Computed values

Crystal, Symmetry, System, Theory, Remark, Magnetic moment [μB per atom], expt.
intermetallic NiFe, -, "(101) surface slab, roughly 8 Å in thickness, outermost Fe sites occupied by Mn", PBE, -, 1.90, -
intermetallic RuNiCu3, I4mm, "(1 1 0) slab, thickness t = 7.1 Å", PBEsol, -, 0.22, -
MnGeCl6, R3, "2D slab, thickness 1 layer", rev-vdW-DF2, -, 0.62, -
NiClBr, R3m, "2D slab, 2 layers thick", PBE+D3(BJ), -, 0.67, -
intermetallic CoFe, -, "(110) surface slab, roughly 10 Å in thickness, outermost Fe sites occupied by Pt", PBE, -, 1.76, -
manganese cobalt arsenide MnCoAs, Pmm2, "(1 0 0) slab, thickness t = 5.3 Å", PBEsol, -, 1.43, -
intermetallic MnAu2Al, Fm-3m, "(1 1 0) slab, thickness t = 9.0 Å", LDA, -, 1.03, -
intermetallic Mn2PdNi, P4/mmm, "(1 1 0) slab, thickness t = 4.1 Å", vdW-DF-C09, -, 2.22, -
CrF2, P21/c, "(001) surface, 11.8 Å film", RPBE, -, 1.33, -
vanadium nickel silicide VNiSi, F-43m, -, PBE, -, 0.31, -
2H-VS2, -, "2D slab, 2 layers thick", LDA (VWN), -, 0.07, -
intermetallic CoAl2, P-3m1, "(11-20) slab, thickness t = 6.9 Å", PBEsol, -, 0.28, -
hafnium cobalt nickel silicide HfCoNiSi2, I-4m2, -, LDA, -, 0.02, -
copper cobalt oxide Cu2CoO3, Pmmn, "(1 0 0) slab, thickness t = 3.8 Å", LDA+U, not the ground state, 0.50, -
Na2CuO2, Immm, -, PBE, -, 0.19, -
intermetallic Ni3Fe, I4/mmm, "(1 0 0) slab, thickness t = 3.5 Å", PBE, -, 1.28, -
hcp Ni, -, -, r2SCAN, -, 0.70, "Ni (fcc, Fm-3m): saturation moment per atom 0.61 μB (298 K)"
cubic Mo4GaS8, -, -, r2SCAN+D3(BJ)-ATM, -, 0.08, -
Cr, -, "(001) film, about 10 Å thick, with Ni for the outermost Cr", LDA, -, 0.00, -
iron hafnium oxide Fe2HfO4, Fd-3m, -, LDA, -, 1.14, -
PrOCl, P4/nmm, -, LDA, -, 0.67, -
intermetallic CoNiCu, Imm2, "(1 0 0) slab, thickness t = 6.2 Å", PBEsol, -, 0.81, -
HfTiZrNbO8, P2, -, WC, -, 0.05, -
intermetallic PdNi2, C2/c, "(0 0 1) slab, thickness t = 10.5 Å", PBEsol, -, 0.59, -